Q: What does TM give for Mn2Fe (space group C2/c)?
A: The DOS within ~0.2 eV of EF is 1.077 states/eV per atom.